Calculated properties

r2SCAN+U predicts that PbUCl6 (No. 163) has an electron density of states mass of 9.2 m_e, an effective density of conduction states at 300 K of 7e+20 per cm³, a distance to the next conduction band of its spin of 0.00 eV, a distance to the conduction bottom of the other spin of 0.98 eV, a hole mass of 6.3 m_e and a hole density of states mass of 4.5 m_e.

DFT (r2SCAN) predicts that HfPt6Cu (No. 123) has a states at Fermi level with spin-orbit coupling of 0.85 per eV per atom and a cohesive energy with spin-orbit coupling of 5.73 eV/atom.

r2SCAN+rVV10 gives C11H11Br2N2Sb (P21/m) an elastic constant (C44) of 4.0 GPa, an elastic constant (C55) of 5.9 GPa, an elastic constant (C66) of 9.6 GPa, an elastic constant (C15) of -4.8 GPa, an elastic constant (C25) of 1.0 GPa and an elastic constant (C35) of -3.5 GPa.

DFT (r2SCAN) gives Chevrel phase NpMo6Se8 a band centre from the Fermi level (filled shells, Se 4p) of -3.56 eV.

r2SCAN+rVV10 predicts that RbK2AlSb2 (No. 72) has a quadrupole coupling size (K) of 3.55 MHz, a highest NQR line (K) of 1.86 MHz, a field gradient Vzz (Al) of 0.173 ×10²¹ V/m², a field gradient's asymmetry (Al) of 0.95, a quadrupole coupling size (Al) of 0.615 MHz and a highest NQR line (Al) of 0.164 MHz.

r2SCAN+U+rVV10 shifted to the HSE06 gap gives In2VBr6 (No. 146) a refractive index at 589 nm (across c) of 2.10 and a refractive index at 589 nm (along c) of 2.12.

DFT (r2SCAN) predicts that W2AlB2 (No. 127) has a reflectance (450 nm) of 45 %, a reflectance (550 nm) of 43 %, a reflectance (633 nm) of 46 % and a reflectance (650 nm) of 46 %.

DFT (r2SCAN) gives YPSe (No. 62) an electrons per atom (filled shells, Y 4d) of 1.9, an electrons per atom (filled shells, P 3p) of 3.5, an electrons per atom (filled shells, Se 4p) of 4.6 and a band centre from the valence band top (filled shells, Se 4p) of -2.49 eV.

DFT (r2SCAN) predicts that KReF6 (R-3m) has a formation energy of -2.63 eV/atom.

DFT (r2SCAN) gives Ag3Zn13 (No. 38) an interband ε2 (0.5 eV) of 177, an interband ε2 (0.75 eV) of 87, an interband ε2 (1 eV) of 51, an interband ε2 (1.25 eV) of 35, an interband ε2 (1.5 eV) of 27 and an interband ε2 (2 eV) of 13.

r2SCAN+U gives Na2CoV2O4F6·2H2O (No. 14) a field gradient Vzz (Na) of 0.86 ×10²¹ V/m², a field gradient's asymmetry (Na) of 0.11, a quadrupole coupling size (Na) of 2.17 MHz, a highest NQR line (Na) of 1.09 MHz, a field gradient Vzz (Co) of 8.79 ×10²¹ V/m² and a field gradient's asymmetry (Co) of 0.88.

DFT (r2SCAN) predicts that Ti2RuPd (No. 123) has an interband ε2 (0.5 eV) of 58, an interband ε2 (0.75 eV) of 54, an interband ε2 (1 eV) of 31, an interband ε2 (1.25 eV) of 19, an interband ε2 (1.5 eV) of 14 and an interband ε2 (2 eV) of 17.

DFT (r2SCAN) gives Sr3Pd2Zn3 (No. 63) an interband ε2 (0.5 eV) of 80, an interband ε2 (0.75 eV) of 53, an interband ε2 (1 eV) of 36, an interband ε2 (1.25 eV) of 26, an interband ε2 (1.5 eV) of 17 and an interband ε2 (2 eV) of 13.

DFT (r2SCAN) predicts that LiHfPd6 (No. 123) has a computed band gap of 0.00 eV.

DFT (r2SCAN) predicts that Ce2NiO2Se2 (No. 115) has a colour CIELAB (L*) of 53, a colour CIELAB (a*) of 8, a colour CIELAB (b*) of 4 and a colour CIELAB (C*) of 9.

DFT (r2SCAN) gives Fe8GaGe2 (Immm) a mean Bader basin volume (Fe) of 12.0 Å³, a mean Bader basin volume (Ga) of 13.0 Å³ and a mean Bader basin volume (Ge) of 16.1 Å³.

DFT (r2SCAN) predicts that BaPdAl4 (No. 51) has a mean Bader basin volume (Ba) of 28.7 Å³, a mean Bader basin volume (Pd) of 34.8 Å³ and a mean Bader basin volume (Al) of 17.1 Å³.

hybrid DFT (HSE06) gives Cs2Cu2HgCl6 (No. 12) a computed least direct gap of 1.29 eV, a computed band gap with spin-orbit coupling of 1.28 eV and a computed least direct gap with spin-orbit coupling of 1.28 eV.

r2SCAN shifted to the HSE06 gap predicts that scheelite-type yttrium tantalate has a refractive index at 589 nm (across c) of 2.07 and a refractive index at 589 nm (along c) of 2.01.

DFT (r2SCAN) predicts that Ti2NbAu (No. 123) has a states at Fermi level with spin-orbit coupling of 0.99 per eV per atom.

DFT (r2SCAN) gives Sc2MgAl9 (No. 123) a plasma frequency of 5.48 eV, a rms Fermi velocity of 7.39 ×10⁵ m/s, a resistivity times mean free path of 13.3 ×10⁻¹⁶ Ω m², a lowest plasma frequency of 5.11 eV, a highest plasma frequency of 5.65 eV and a resistivity times mean free path along best axis of 12.7 ×10⁻¹⁶ Ω m².

r2SCAN+rVV10 gives KBiCu2Cl6 (R-3) a formation energy of -1.17 eV/atom.

DFT (r2SCAN) gives Ru2PdZn9 (No. 123) a mean Bader charge (Ru) of -0.53 e, a mean Bader charge (Pd) of -0.59 e and a mean Bader charge (Zn) of 0.18 e.

r2SCAN+rVV10 shifted to the HSE06 gap gives CsAgTe (P-6m2) a refractive index at 589 nm (across c) of 2.95 and a refractive index at 589 nm (along c) of 2.23.

r2SCAN shifted to the HSE06 gap predicts that Rb2MgHgF6 (No. 225) has a refractive index at long wavelengths of 1.52, an electronic permittivity of 2.31, a refractive index at 589 nm of 1.53, a Abbe number of 67, an onset of direct absorption at 1 per μm of 6.05 eV and a computed onset above band gap of 0.90 eV.

DFT (r2SCAN) predicts that FeAl12 (No. 204) has a formation energy of -0.05 eV/atom.

DFT (r2SCAN) gives L10 MnIr (P4/mmm) a shear modulus of 151 GPa, a Young's modulus of 369 GPa, a Poisson ratio of 0.23, a density of 15.1 g/cm³, a hydrostatic bulk modulus of 225 GPa and a universal anisotropy index of 0.61.

DFT (r2SCAN) predicts that La2Mg4FePt (No. 38) has a resistivity times mean free path along worst axis of 38.7 ×10⁻¹⁶ Ω m² and a spin polarisation of current of 29 %.

DFT (r2SCAN) predicts that Rb3Li2MgF9 (No. 164) has a net magnetic moment of 0.13 μB/atom.

DFT (r2SCAN) gives Zr2TiAu (No. 40) an elastic constant (C44) of 79.0 GPa, an elastic constant (C55) of 50.5 GPa and an elastic constant (C66) of 51.7 GPa.

r2SCAN+rVV10 gives BiNb3Te3 (P63/m) an electrons per atom (filled shells, Te 5s) of 1.7, a band centre from the Fermi level (filled shells, Te 5s) of -11.63 eV, an electrons per atom (filled shells, Te 5p) of 4.2 and a band centre from the Fermi level (filled shells, Te 5p) of -3.33 eV.

r2SCAN+rVV10 predicts that C10H7Br2NO3S (No. 2) has a quadrupole coupling size (S) of 30.7 MHz and a highest NQR line (S) of 16.0 MHz.